Simulation summary

HSE06+D3 gives hafnium trisulfide (HfS3) (space group P21/m) (temperature: 300) a BTE-predicted c-direction phonon thermal conductivity κph at 300 K in HSE06 of 2.44 W/mK.
HSE06 gives tetragonal lithium metaborate (temperature: 300) a BTE-predicted c-direction phonon thermal conductivity κph at 300 K in HSE06 of 38.33 W/mK.
HSE06 gives ReGa2Ge (space group P42/mnm) (temperature: 300) a BTE-predicted c-direction phonon thermal conductivity κph at 300 K in HSE06 of 6.46 W/mK and a κL enhancement of the isotopically pure crystal over natural abundance at 300 K in HSE06 of 2.2 %.
HSE06 gives K2ZnSnTe4 (space group I-42m) (temperature: 300) a BTE-predicted c-direction phonon thermal conductivity κph at 300 K in HSE06 of 1.95 W/mK.
HSE06 predicts that ZnBe4Te5 (space group R3m) (temperature: 300) has a BTE-predicted c-direction phonon thermal conductivity κph at 300 K in HSE06 of 15.43 W/mK.
HSE06 predicts that Zn2W3O8 (space group P63mc) (temperature: 300) has a BTE-predicted c-direction phonon thermal conductivity κph at 300 K in HSE06 of 6.53 W/mK.
HSE06 predicts that KMgAlP2 (space group P3m1) (temperature: 300) has a BTE-predicted c-direction phonon thermal conductivity κph at 300 K in HSE06 of 2.28 W/mK.
HSE06 gives Al2SiO5 (space group I41/amd) (temperature: 300) a BTE-predicted c-direction phonon thermal conductivity κph at 300 K in HSE06 of 9.11 W/mK. Measurements on Al2SiO5 (sillimanite, Pnma) find a thermal conductivity of 9.08 W/(m K) (298 K, natural).
HSE06 gives Be2BPN4 (space group I-4) (temperature: 300) a BTE-predicted c-direction phonon thermal conductivity κph at 300 K in HSE06 of 314.64 W/mK.
HSE06 gives Lu2IBr5 (space group Fdd2) (temperature: 300) a BTE-predicted c-direction phonon thermal conductivity κph at 300 K in HSE06 of 0.32 W/mK.
HSE06 gives zinc metaborate (ZnB2O4) (space group I-4) (temperature: 300, grain: 20) a BTE-predicted c-direction phonon thermal conductivity κph at 300 K in HSE06 of 29.68 W/mK.
HSE06 predicts that AgPtAuO4 (space group P2/m) (temperature: 300) has a BTE-predicted c-direction phonon thermal conductivity κph at 300 K in HSE06 of 21.78 W/mK.